We ran hybrid DFT (HSE06) on a carbon–vacancy defect pair (C_N–V_B) in h-BN (space group P6_3/mmc) (at the measured lattice, charge -1, spin 1/2, about C1 symmetry, nucleus: B with 2 N at 1.44 to 1.55 Å and 1 C at 1.69 Å, 1.69 Å from the atom with the most spin) (remark: a lower, rearranged state exists; in a test radical the isotropic part was over 25% off the all-electron value) and found that its smallest-magnitude principal value of the ¹¹B hyperfine tensor is -19.2 MHz, its intermediate-magnitude principal value of A(¹¹B) is -24.0 MHz, its principal ¹¹B hyperfine coupling constant with the largest absolute value is -28.1 MHz and its core polarisation term of the ¹¹B isotropic HFCC is -1.93 MHz.

We ran TASK on interstitial H near the interfaces of the Si(110)/SiO2/HfO2 stack (1.8 Å into the amorphous SiO2 from interface 1, the upper (110) face of Si against SiO2, bonded to 1 O at charge +1, bonded to 1 Hf + 1 Si at charge -1) (remark: one site in one model; the H stays a proton, with its electrons on the stack's own atoms; its depth differs with its charge; the same calculation in HSE06 missed its lab check) and found that its Hubbard U of the defect level, U_eff, with q = 0 as the middle charge state is -1.23 eV.

We ran a collision-limit estimate on CCSD(T)//PBE0-D3(BJ) on the gas-phase reaction Ti(nPr)(OMe)3 → Ti(OMe)3 + nPr (remark: not checked against measurements) and found that its log10 of the upper limit to the high-pressure-limit rate constant (s⁻¹) at 200 °C is -5.3, its log10 of the upper limit to the high-pressure-limit rate constant (s⁻¹) at 300 °C is -0.8 and its log10 of the upper limit to the high-pressure-limit rate constant (s⁻¹) at 400 °C is 2.4.

We ran r2SCAN+rVV10 with HSE06 band edges on the palladium interstitial in ordered Ga0.5Al0.5Sb (space group P-4m2) (an ordered alloy, with the pure elements as reservoirs) (remark: a lower state may be missing; not checked against measurements) and found that its defect formation energy at mid-gap is 0.36 eV and its equilibrium charge state for a mid-gap Fermi level is 0.00 e.

When the reaction N-SiH2Me* + NH3 → N-SiHMe(NH2)* + H2 (co-reactant's ligand exchange; following N-H* + SiH3Me → N-SiH2Me* + H2; the grafted Si is bonded to one NH of the surface) on (0001)-oriented beta-Si3N4 with surface concentrations of 6.0 NH2/nm2 and 6.0 NH/nm2 (1.50 nm² cell) is calculated with rev-vdW-DF2//r2SCAN+rVV10 (remark: not checked against measurements), the adsorption energy E_ads of the reactant (negative = exothermic) is -0.26 eV, the reaction energy from separated reactants to separated products is -0.44 eV, the reaction energy at the best site found, after byproduct desorption and relative to the separated reactants is -0.52 eV, the reaction energy ΔE from non-interacting reactants to adsorbed products, desorption not included is -0.50 eV and the energy of desorption of the volatile reaction product is 0.06 eV.

We ran PBE0-D3(BJ)//ωB97X-D3(BJ) on the gas-phase dissociative electron attachment e⁻ + Sc(OH)(OEt)2 → Sc(OH)(OEt)⁻ + OEt (remark: not checked against measurements; a structure keeps a stray imaginary mode) and found that its E_th (thermochemical, 0 K) is 4.10 eV.

When an O atom (bonded to 1 In and 2 Zn at 1.94 to 2.07 Å) in amorphous In-Ga-Zn oxide (In:Ga:Zn = 2:1:3) (defect-free, quenched sample 3) is calculated with HSE06 on r2SCAN geometries (remark: such values missed their lab check; a learned potential made the glass), the nuclear quadrupole coupling constant C_Q of ¹⁷O is 3.73 MHz.

When vanadium (V, which isn't a vacancy) on Si's site next to interstitial C in 4H-SiC (space group P63mc) (4H polytype, charge +2, spin 1/2, on the quasi-cubic site of Si, about Cs symmetry, nucleus: C with 1 C at 1.44 Å and 3 Si at 1.90 to 1.99 Å, 2.92 Å from the atom with the most spin) is calculated with r2SCAN on HSE06 geometries, the atomic spin population (Voronoi partitioning) is 0.033 electrons.

We ran r2SCAN on r2SCAN+rVV10 geometries on the reaction Si-H + H2S → Si-SH + H2 of one molecule with one Si-H bond in hydrogenated a-Si containing 10 atomic percent hydrogen (represented by H12Si108) (at the bond with the lowest transition state found) (remark: barely checked against measurements; a learned potential made the glass; probably about 0.2 eV too low, to judge by coupled cluster on molecules; a higher saddle may lie on the way; the gap nearly closes, so one determinant may be unreliable; includes the molecule's move from another atom, where it may react more easily) and found that its ΔE‡ relative to the molecule's lowest minimum beside the bond is 1.19 eV.

We ran r2SCAN on r2SCAN+rVV10 geometries on one H2 molecule in amorphous In2O3 (at one cell's lowest site, centred 2.06 Å from the nearest atom of the undisturbed glass, closest contact H to O 1.80 Å) (remark: not checked against measurements; a learned potential made the glass; for the intact gas, which may also react with the glass) and found that its dissolution energy (referenced to the free gas, negative if favorable) is 0.11 eV.

When the oxidation of the Si–Si bond in the silicon cluster model SiH(SiH3)2-SiH3 by HO2⁻ in aqueous solution (4 further explicit waters, etchant at 1 mol/L, multistep oxidation) is calculated with ωB97M-V/SMD//B3LYP-D4 (remark: this method missed its lab check), the electronic energy of the pre-reaction complex with respect to the separated reactants is -30.0 kJ mol⁻¹, the electronic energy of the first transition state (Si-O bond formation) relative to the separated reactants is -24.2 kJ mol⁻¹, the electronic energy of the intermediate relative to separated reactants, bond intact is -41.9 kJ mol⁻¹, the TS2 electronic energy relative to the reactant asymptote, concerted Si-O formation, Si-Si and O-O cleavage with H transfer is -2.4 kJ mol⁻¹ and the E_el(product complex) − E_el(separated reactants) is -536.3 kJ mol⁻¹.

We ran r2SCAN+rVV10//rev-vdW-DF2 on the reaction Si2H6* → SiH3SiH2* + H* on Si-terminated tetragonal MoSi2(112) precovered with 3.6 (Cp) per nm² (1.65 nm² cell) (remark: the same calculation in rev-vdW-DF2 missed its lab check on clean surfaces' barriers; the layer rearranges into a higher form than its reference, and a lower one may exist; the search may have missed a lower arrangement of the layer) and found that its activation barrier relative to the adsorbed reactant is 1.21 eV, its activation energy of the reverse reaction from the separately adsorbed products is 1.21 eV and its transition-state energy referenced to the vapour-phase reactant is 0.87 eV.

We ran r2SCAN+rVV10 on r2SCAN geometries on one impact of a neutral 25 eV He atom on (100) surface of silicon, initially bare with p(2×2) buckled dimers, after addition of 13.5 fluorine atoms per square nanometer (incident along the normal, on a line that passes 0.72 Å from F 1.0 Å above the top and 1.81 Å from Si 0.2 Å below the top, slab at 0 K, at the moment of the greatest force on the projectile) (remark: not checked against measurements; one trajectory, not a mean) and found that its potential energy change ΔE_pot from the resting slab and far-off projectile is 15.24 eV.

We ran r2SCAN+rVV10 on the band of the antisymmetric Si-O stretch of O bonded to two Si and Y (one mode per cell) at the reacting site before the step Y-O-H* + HfCl4 → Y-O-HfCl3* + HCl (earlier: YCp3 binds at O-H and loses Cp as CpH, then H2O replaces the grafted group's Cp with OH, releasing CpH (twice)) on (101)-oriented alpha-cristobalite SiO2 with 4.9 Q3 Si-OH surface sites per nm² (1.6 nm² cell) (remark: one OH had gained or lost an atom beforehand, which the equation doesn't show; noisy force constants) and found that its k_∥ (Cartesian, interatomic, along the bond) is 22.5 eV/Å² and its share of the assigned vibration in the band is 66 %.

When magnesium at the lanthanum position in bixbyite La2O3 (on the 8a site with 6 O neighbours at a mean 2.45 Å, with the pure elements as reservoirs) is calculated with hybrid DFT (HSE06) (remark: a hybrid suits this metal reservoir poorly; not checked against measurements), the defect formation energy at mid-gap is 4.50 eV, the equilibrium charge state for a mid-gap Fermi level is -1 e, the defect formation energy of the +2 charge state for E_F at the valence band edge is 3.53 eV, the defect formation energy of the +1 charge state for E_F at the valence band edge is 4.36 eV and the defect formation energy of the -1 charge state for E_F at the valence band edge is 6.97 eV.

When vanadium (V, which isn't a vacancy) on Ti's site in tetragonal PbTiO3 (space group P4mm) is calculated with DD-RSH-CAM (remark: less sure for a partly filled d or f shell; this method missed its lab check), the (+1/0) charge transition level above the VBM is 0.71 eV, the (+1/0) charge transition level below the CBM is 3.15 eV, the (0/-1) charge transition level above the VBM is 2.16 eV and the (0/-1) charge transition level below the CBM is 1.70 eV.

We ran RPBE ΔSCF on r2SCAN+rVV10 geometries on a C atom (in a molecule with no bond to the surface; bonded to 3 H and C; one of 3 alike) of intact adsorbed NEt3 on pristine copper (111) substrate (coverage 1.14 per nm²) (remark: not checked against measurements; the hole is probably overscreened in this small cell; a charge-transfer final state, so the main line may lie higher) and found that its core-level C 1s binding-energy shift (relative to C bonded to 3 H and C in gaseous NEt3, after adding the adsorbate-free surface's work function) is -0.74 eV.

When single-layer NbOI2-type TaOClI in which Cl and I occupy alternate bridge sites and each short metal pair straddles a bridging Cl (relaxed from a polar start) is calculated with DFT-PBEsol (remark: not checked against measurements; it has no polar well), the energy of the valence band top measured from the vacuum level above is -5.466 eV and the E_CBM w.r.t. the vacuum above the top surface is -4.655 eV.

When Au on Nb's site in B-Nb2O5 (space group C2/c) is calculated with r2SCAN with HSE06 band edges, the zero-phonon line energy E_ZPL for capture of a hole by the defect with charge -2 is 2.23 eV, the d_FC (hole capture, initial charge state -2) is 0.86 eV, the average vibrational quantum for hole capture by a center of charge -2 is 64 meV, the lower bound on the electron–phonon coupling strength (Huang–Rhys S) for hole capture at defect charge -2 is 13.4, the classical activation barrier to radiationless hole capture at a centre of charge -2 is 0.54 eV and the emission FWHM at room temperature for hole capture in charge state -2 is 0.60 eV.

We ran DFT-PBEsol on diffusion of the pair of substitutional Cr and a vacancy on Al sites along the Σ3 (111)[1-10] symmetric tilt grain boundary in CsCl-type IrAl (remark: not checked against measurements) and found that its migration barrier along [1-10] is 1.43 eV, its migration barrier along [11-2] is 1.43 eV, its lowest-direction migration energy relative to bulk is -2.16 eV and its migration barrier in the easiest direction minus the bulk's, plus the segregation energy is -0.66 eV.

When a bilayer of GaSe-type Ga2SSe (Se-Ga-Ga-S from the bottom) on HfS2 sliding from AbC AccA to AbC BaaB stacking (sites lettered from the bottom, anions in capitals, strained to a common lattice) is calculated with r2SCAN+rVV10 (remark: not checked against measurements), the interlayer binding energy (in AbC AccA stacking) is 16.36 meV/Å², the sliding barrier out of AbC AccA stacking is 19.05 meV per unit cell, the ΔE/A for sliding out of AbC AccA stacking is 1.655 meV Å⁻² and the energy barrier to sliding out of AbC BaaB stacking is 6.20 meV per unit cell.

We ran DD-r2SCAN on a magnesium–sulfur defect pair (Mg_Hf–S_O) in baddeleyite-type HfO2 (in its lowest form at each charge) (remark: not checked against measurements) and found that its lowest eigenvalue of the elastic dipole tensor in charge state +2, with the Fermi level at the VBM (positive for lattice expansion) is 4.0 eV, its second-largest principal value of the elastic dipole tensor P_ij at q = +2 with the Fermi level at the valence band edge (positive sign for expansion) is 13.0 eV and its largest principal elastic dipole component, q = +2, Fermi level referenced to and set at the VBM (positive sign for lattice dilation) is 14.4 eV.

We ran PW6B95-D3(BJ)//ωB97X-D3(BJ) on the gas-phase reaction Ru(chd)(CO)2 + Si(OH)2(OSiH3)2 → RuH(OSi(OH)(OSiH3)2)(chd)(CO)2 (second reactant: a molecular model of a geminal silanol; surface modeled: silica; chd: 1,3-cyclohexadiene) (remark: not checked against measurements; the new group bends back onto the metal, which a surface may not allow) and found that its H(products) − H(reactants) at 298 K is -41.4 kJ mol⁻¹.

We ran TASK on an N dangling bond (backed by two Si) with S in place of the N near the interface of Si3N4 on the polar faces of GaN (2.5 Å into the amorphous Si3N4 from interface 2, the N face, (000-1), of GaN against Si3N4) (remark: one site in one model; one charge is only metastable; the same calculation in HSE06 missed its lab check) and found that its (0/-1) charge transition level above the VBM of GaN is 4.21 eV, its (0/-2) charge transition level above the VBM of GaN is 4.22 eV and its (-1/-2) charge transition level above the VBM of GaN is 4.23 eV.

We ran HSE06-D3(BJ)//r2SCAN+rVV10 on the reaction C2H2(g) → C2H2* (addition to dangling bonds; one C atom bonds to each site) at two top atoms that face each other across a trough (bare Ge and bare Ge) on Si(110) surface with all other surface sites capped by H (1.25 nm² cell) (remark: not checked against measurements) and found that its E_ads before reaction (negative = bound) is -0.21 eV and its reaction energy from separated reactants to product is -2.36 eV.

When Al(N(CH3)2)Cl* on Al-terminated Ni2Al3(10-11) is calculated with r2SCAN+rVV10//rev-vdW-DF2 (remark: the same calculation in rev-vdW-DF2 missed its lab check), the reaction energy of formation from solid aluminum and the gases CH4, NH3, HCl and H2 is -1.24 eV.

When gaseous Si(CH2tBu)F3 (name: trifluoro(neopentyl)silane) is calculated with binary-encounter-Bethe (BEB) theory on Hartree-Fock orbitals with an ωB97M-V threshold (remark: this method missed its lab check), the total electron ionization (EI) cross-section maximum is 17.0 Å².

When gaseous NCl (name: nitrogen monochloride) is calculated with binary-encounter-Bethe (BEB) theory on G0W0 levels//ωB97X-D3(BJ) (remark: this method missed its lab check), the total electron ionization (EI) cross-section maximum is 4.85 Å².

When an O atom (neighbours Ga at 1.91 Å (which has 4 O), Zn at 2.05 Å (4 O), In at 2.27 Å (5 O), In at 2.32 Å (5 O); 2.73 Å from the defect) at an O vacancy (charge 0; the missing O was bonded to 3 In; nearest metals In at 1.7 Å, In at 1.9 Å, In at 2.0 Å, In at 3.6 Å and Zn at 3.7 Å) in a-In–Ga–Zn–O with cation ratio In:Ga:Zn = 3:1:1 (1 eV broadening, energy scale calibrated to ZnO's measured peak) is calculated with LAK with a full core hole on r2SCAN geometries (remark: not checked against measurements; a learned potential made the glass), the O K-edge absorption intensity at the top of peak 1 of 2 (as a cross section) is 1.13 Mb and the oxygen K-edge photoabsorption cross section at peak 2 of 2 is 0.74 Mb.

We ran DFT (r2SCAN) on a Zn atom (bonded to 4 O at 1.95 to 2.10 Å) in In-Zn-O in the amorphous phase (In:Zn at. ratio 1:5) (defect-free, quenched sample 6) (remark: such values missed their lab check; a learned potential made the glass; the sign means little, as η is near 1) and found that its ⁶⁷Zn NMR quadrupolar coupling parameter C_Q is 16.5 MHz and its η (EFG) is 0.92.

When CH3CNCH(CH2)CH2 adsorbed on Al-terminated NiAl(100) is calculated with rev-vdW-DF2, the net Bader charge of the adsorbate is -2.31 e, the Δφ on adsorption at 1.0 nm² per adsorbate is -0.55 eV and the highest-frequency harmonic mode of the adsorbate is 3011 cm^-1.

We ran r2SCAN ΔSCF on an Al atom (bonded to 3 O at 1.73 to 1.78 Å and 1 N at 1.84 Å; bonded to the added N; 3.0 Å into the amorphous Al2O3 from the electrode's outer plane) at N on O's site (1.2 Å outside the electrode's outer plane) in a stack of W(110)/a-Al2O3/W(110) stack with 6.2 extra O atoms per nm² (remark: atoms' shifts narrowly missed their lab check; one small model of the interface; the stack has a lower, rebuilt form; the frozen core made Al's shifts 12% off in test molecules) and found that its Al 2p core-level shift relative to the same atom in the defect-free structure is -0.67 eV.